Computed values

[HSE06 defect energies in mass action] 4H-SiC, doped with 10^20.5 cm⁻³ Al, grown at 2200 °C with anion share 1 and 10^−0.5 bar of hydrogen (remark: hydrogen from H2 or its compound with the anion, whichever gives it the lower chemical potential): log₁₀ of the valence-band hole concentration in cm⁻³ = 19.75, supersaturation expressed as a chemical potential difference = 0.206 eV